Calculated properties

Ti3FeIrGa3 (P-6) was studied in BEEF-vdW, where its calculated band gap equals 0.00 eV.

HfTaGe (P4/nmm) was studied in DFT-HSE06, where its density of electronic states g(E) within roughly 0.4 eV on either side of the Fermi level equals 0.301 states/eV per atom.

Within DFT-r2SCAN, Ti3HfCu2 (P4/mmm) is found to have a volumetric mass density of 7.710 g/cm³, an average nearest-neighbour interatomic distance of 2.703 Å, a lattice constant a of 3.056 Å, a unit-cell parameter c of 10.36 Å and an avg. 1NN shell distance (Ti site) of 2.859 Å.

SrRu2O6 (P-31m) (-3% biaxial strain in the (0001) plane) was studied in DFT-r2SCAN, where its ε⊥ (normal to the (0001) plane) equals 4.633 %.

Within DFT-r2SCAN, Zn3Ge (Pm-3m) (with the lattice vectors of Cu3Ge) is found to have an average nearest-neighbour interatomic distance of 2.596 Å and a mean distance between the zinc site and the 12 closest atoms of 2.596 Å.

YAlC (Cmcm) was studied in DFT-HSE06, where its calculated band gap equals 0.00 eV.

Within DFT-r2SCAN, Mg6GeO8 (Fm-3m) (-3% (001) biaxial strain) is found to have a lowest zone-center optical phonon frequency (negative if imaginary) of 212.1 cm^-1, a Tr(κL)/3 at room temperature of 19.26 W m⁻¹ K⁻¹, a phonon thermal conductivity κph in the plane normal to c at room temperature of 20.91 W m⁻¹ K⁻¹, a c-axis κ_lat at room temperature of 15.97 W m⁻¹ K⁻¹ and an orientation-averaged phonon thermal conductivity at room temperature for isotopically pure material of 19.94 W m⁻¹ K⁻¹.

Within r²SCAN+rVV10, Hf4O (Pm-3m) is found to have a volume of 17.9 Å³/atom.

Within Stillinger-Weber (force field), CdZn4Se3Te2 (Imm2) is found to have a lowest zone-center optical phonon frequency (negative if imaginary) of 49.78 cm^-1.

FeCoNi2 (P4/mmm) (under biaxial strain of +2% in the (001) plane, other dimensions fixed) was studied in DFT-r2SCAN, where its total magnetic moment per atom equals 1.52 μB per atom.

Within HISS, Nb3Ru (Fm-3m) is found to have a lowest zone-center optical phonon frequency (negative if imaginary) of 202.4 cm^-1.

InLa2Zn3Al4 (P-4m2) was studied in DFT-r2SCAN, where its electrical resistivity at 300 K equals 18.2 μΩ cm.

Ag2FeVS4 (Amm2) was studied in vdW-DF-C09 (remark: not the ground state), where its calculated band gap equals 0.00 eV.

Within DFT-PBEsol, Mg2AgGaTe4 (I-42m) is found to have a hole eff. mass (directional harmonic avg.) of 0.293 m_0, a VRH shear modulus G of 13.75 GPa, a Young's modulus (Voigt–Reuss–Hill average) of 37.15 GPa, an elastic stiffness coefficient c11 of 53.29 GPa and an elastic stiffness coefficient c12 of 36.43 GPa.

SbAlO3 (Pm-3m) was studied in DFT-PBEsol, where its calculated band gap equals 1.09 eV.

Within DFT-PBEsol, Rb2Na2SeTe (P4mm) (with the lattice vectors of Cs2Na2SeTe) is found to have an εs of 10.9.